[HSE06+D3(BJ)] SbP3S2Se4 (Cm) (remark: doubtful: the cell and its end members may not have kept one structure): enthalpy of mixing ΔH_mix from the C2/m end members P2SSe2 and Sb2SSe2 = 10.17 meV per atom